Simulation summary

Ti3V2Si3 in P63/mcm was studied in DFT (r2SCAN), where its permittivity at 633 nm (ε1) equals -1.7 and its permittivity at 633 nm (ε2) equals 24. Within DFT (r2SCAN), the lanthanum iridium gallium silicide La2Ir4GaSi3 in P-4m2, tetragonal is found to have a permittivity at 633 nm (ε1) of 0.13 and a permittivity at 633 nm (ε2) of 15. Within r2SCAN+U, SrFeOsO6 in P312 is found to have a permittivity at 633 nm (ε1) of 6.2 and a permittivity at 633 nm (ε2) of 1.8. Within DFT (r2SCAN), Pd5Pt5Cu2 in C2/m is found to have a permittivity at 633 nm (ε1) of -20 and a permittivity at 633 nm (ε2) of 21. Ni8Ge2As in C2/m was studied in DFT (r2SCAN), where its permittivity at 633 nm (ε1) equals -4.6 and its permittivity at 633 nm (ε2) equals 17. Within DFT (r2SCAN), the cobalt tantalum sulfide Co2Ta9S6 in P-62m, hexagonal is found to have a permittivity at 633 nm (ε1) of 6.7 and a permittivity at 633 nm (ε2) of 20. Y6Mg23Ru in Fm-3m was studied in DFT (r2SCAN), where its permittivity at 633 nm (ε1) equals -14 and its permittivity at 633 nm (ε2) equals 19. Within DFT (r2SCAN), the Y-Pd-Ga compound Y3Pd3Ga8 in C2/m, monoclinic is found to have a permittivity at 633 nm (ε1) of -4.9 and a permittivity at 633 nm (ε2) of 23. the yttrium silver tin selenide YAg2Sn3Se6 in C2/m, monoclinic was studied in r2SCAN+rVV10, where its permittivity at 633 nm (ε1) equals 15 and its permittivity at 633 nm (ε2) equals 7.4. Within DFT (r2SCAN), the Pd-Cu-In compound Pd12CuIn3 in P4/mmm, tetragonal is found to have a permittivity at 633 nm (ε1) of -8.4 and a permittivity at 633 nm (ε2) of 20. the Y-Ir-Pd-In compound Y2IrPdIn4 in Amm2, orthorhombic was studied in DFT (r2SCAN), where its permittivity at 633 nm (ε1) equals -0.95 and its permittivity at 633 nm (ε2) equals 18. the Y-Zn-Sn compound Y4Zn3Sn in R-3m, rhombohedral was studied in DFT (r2SCAN), where its permittivity at 633 nm (ε1) equals 1.3 and its permittivity at 633 nm (ε2) equals 25.